Computed values

Task: estimate the r2SCAN+SOC result for KSr2InBr6 (R3, no. 146).
Answer: computed Eg (direct) 3.881 eV